crystal  symmetry  system  method  remark  result
LiO2Cl  P42/ncm  sheet, 2 layers  PBEsol+D3(BJ)  -  direction-averaged hole mass m$_{h}$ (harmonic mean) 3.403 mₑ
SrAgO$_{2}$  C2/m  -  N12-SX  -  direction-averaged hole mass m$_{h}$ (harmonic mean) 0.805 mₑ
CaSn$_{2}$Te$_{3}$  P-3m1  -  TASK  -  direction-averaged hole mass m$_{h}$ (harmonic mean) 0.138 mₑ
AgHS  Aem2  -  HSE06+D3  doubtful  direction-averaged hole mass m$_{h}$ (harmonic mean) 0.549 mₑ
CsRbK$_{2}$Ca$_{4}$Sb$_{4}$  I4mm  -  vdW-DF2  -  direction-averaged hole mass m$_{h}$ (harmonic mean) 2.913 mₑ; RbKCa$_{2}$Sb$_{2}$–CsKCa$_{2}$Sb$_{2}$ mixing energy (P4mm endmembers as reference) 0.763 meV/atom
SrMn$_{2}$F$_{6}$  P-31m  -  optB88-vdW  doubtful  direction-averaged hole mass m$_{h}$ (harmonic mean) 5.491 mₑ
BaPbHfZrO$_{6}$  F-43m  -  SCAN  doubtful  direction-averaged hole mass m$_{h}$ (harmonic mean) 1.586 mₑ
Mg$_{2}$NbN$_{3}$  C2/c  -  r²SCAN  -  direction-averaged hole mass m$_{h}$ (harmonic mean) 0.663 mₑ; shear modulus (VRH average) 76.94 GPa; polycrystalline Young's modulus (Hill) 198.6 GPa; Poisson's ratio (Voigt–Reuss–Hill average) 0.291; longitudinal wave speed c$_{L}$ in a polycrystal 7.917 km/s; transverse sound velocity v$_{t}$ of the polycrystalline aggregate 4.302 km/s
Fr$_{5}$HF$_{4}$  I4/m  -  HSE12+SOC  doubtful  direction-averaged hole mass m$_{h}$ (harmonic mean) 1.370 mₑ
SrCa$_{5}$Se$_{6}$  P-62m  -  r²SCAN  -  direction-averaged hole mass m$_{h}$ (harmonic mean) 0.393 mₑ; CaSe–SrSe mixing energy (P63/mmc endmembers as reference) 6.955 meV/atom
ZnCd3Hg2S4Se2  P1  -  r²SCAN  -  direction-averaged hole mass m$_{h}$ (harmonic mean) 0.234 mₑ; Cd$_{3}$Hg$_{3}$S$_{4}$Se$_{2}$–Zn$_{3}$Cd$_{3}$S$_{4}$Se$_{2}$ mixing energy (P1 endmembers as reference) -6.273 meV/atom
Al$_{3}$InGe$_{4}$O$_{14}$  R-3m  -  TM  doubtful  direction-averaged hole mass m$_{h}$ (harmonic mean) 1.048 mₑ
GeSe2  P41212  -  vdW-DF-cx  -  direction-averaged hole mass m$_{h}$ (harmonic mean) 0.691 mₑ
Li$_{2}$AgAsSe$_{2}$S$_{2}$  Fmm2  -  MVS  -  direction-averaged hole mass m$_{h}$ (harmonic mean) 1.291 mₑ
BaSeS  Cmcm  -  HLE17  -  direction-averaged hole mass m$_{h}$ (harmonic mean) 0.905 mₑ
AgZn$_{2}$GaS$_{4}$  I-42m  -  r²SCAN+D4  -  direction-averaged hole mass m$_{h}$ (harmonic mean) 0.587 mₑ